Simulation summary

According to r²SCAN+SOC, the AuBaGe(11-20) surface [#187] (d_slab = 11.1 Å) has a WF of 3.22 eV.
According to r²SCAN+D3(BJ)-ATM, the (100) surface of Au3Sn2Sb [C2/c] (10.2 Å film) has a WF of 4.37 eV.